compound	symmetry	functional	remark	mixing energy relative to Si6CGe5 and Si6CSn5 in the C2 structure [meV/atom]
Si6CSn4Ge	P1, No. 1	N12	doubtful: it includes the strain energy of another functional's geometry	22.91